Simulation summary

Task: estimate the HSE06 ΔSCF on r2SCAN geometries result for an In atom (with a share of the trapped electrons; neighbours O at 2.13, 2.20, 2.21, 2.25 and 2.33 Å; nearest metal In at 3.02 Å; 2.36 Å from the defect) at an O vacancy holding one H (charge -1; as H on metal; the missing O was bonded to 4 In; nearest metals In at 1.7 Å, In at 2.3 Å, In at 2.4 Å, In at 2.7 Å and In at 3.2 Å) in amorphous In-Ga oxide (In:Ga = 3:1) (remark: not checked against measurements; a learned potential made the glass; it may ionize in a larger cell; metals trap two of the electrons, and in HSE06 such forms are almost never as stable as charge +1; without the cell's charged background, about 0.2 eV higher per unit of positive charge).
Answer: core-electron binding energy shift ΔCEBE of In 3d from the In mean in the defect-free film -0.64 eV